Calculated properties

With HSE06 hybrid DFT, we obtain for the (11-20) surface plane of trigonal HgPSb [P3m1] (slab thickness = 7.7 Å) (remark: doubtful: it includes the strain energy of another functional's geometry) a specific surface energy of 0.08 J/m2.
With SevenNet-l3i5 (machine-learned potential), we obtain for cubic strontium nitride fluoride [Fd-3m] a K0 of 53 GPa.